Calculated properties

## NbAsP (Cm, #8)
DFT-r2SCAN results
mean nearest-neighbour (NN) distance of niobium for a coordination number of 11: 2.817 Å

## NbMoAs4 (P2/m, #10), superlattice period 1 + 1
DFT-r2SCAN results
mean nearest-neighbour (NN) distance of niobium for a coordination number of 11: 2.851 Å
mean nearest-neighbour (NN) distance of molybdenum for a coordination number of 11: 2.818 Å